DFT (PBEsol) run on rock-salt InSe finished: near-Fermi-level density of states (DOS, window half-width ≈ 0.2 eV) = 0.480 states/eV per atom, Fermi velocity averaged over the Fermi surface = 8.798 10⁵ m/s, Drude ħω_p (rms average over x, y and z) = 6.787 eV, ρ × λ (directional average) = 10.52 10⁻¹⁶ Ω m²
r²SCAN+rVV10 run on B2 YIn in Pm-3m finished: near-Fermi-level density of states (DOS, window half-width ≈ 0.2 eV) = 0.464 states/eV per atom, Fermi velocity averaged over the Fermi surface = 4.807 10⁵ m/s
vdW-DF-cx run on LiRhGa2 in Fm-3m finished: near-Fermi-level density of states (DOS, window half-width ≈ 0.2 eV) = 0.404 states/eV per atom, Fermi velocity averaged over the Fermi surface = 7.938 10⁵ m/s
DFT (PBEsol) run on gamma-TiAl finished: near-Fermi-level density of states (DOS, window half-width ≈ 0.2 eV) = 0.888 states/eV per atom, Fermi velocity averaged over the Fermi surface = 3.737 10⁵ m/s, polycrystalline shear modulus in the Voigt-Reuss-Hill approximation = 73.08 GPa, VRH Young's modulus = 182.4 GPa, C11 = 210.9 GPa, C12 = 61.25 GPa [observed: TiAl (γ, P4/mmm): shear modulus = 75.7 GPa (298 K), Young's modulus = 170 GPa (298 K, approximate)]
DFT (r2SCAN) run on FeSi-type PtAl (remark: doubtful) finished: near-Fermi-level density of states (DOS, window half-width ≈ 0.2 eV) = 0.158 states/eV per atom
DFT (r2SCAN) run on Heusler LiPd2Ge in Fm-3m, -1% [001] uniaxial strain finished: near-Fermi-level density of states (DOS, window half-width ≈ 0.2 eV) = 0.412 states/eV per atom, Fermi velocity averaged over the Fermi surface = 7.728 10⁵ m/s, Drude ħω_p (rms average over x, y and z) = 7.301 eV, ωp (basal plane) = 7.405 eV, c-axis unscreened plasma energy = 7.088 eV, ρ × λ (directional average) = 7.768 10⁻¹⁶ Ω m²
WC run on kotulskite (PdTe) in P63/mmc finished: near-Fermi-level density of states (DOS, window half-width ≈ 0.2 eV) = 0.500 states/eV per atom, Fermi velocity averaged over the Fermi surface = 5.885 10⁵ m/s
DFT-LDA run on MgPt in P-6m2 finished: near-Fermi-level density of states (DOS, window half-width ≈ 0.2 eV) = 0.460 states/eV per atom, Fermi velocity averaged over the Fermi surface = 8.051 10⁵ m/s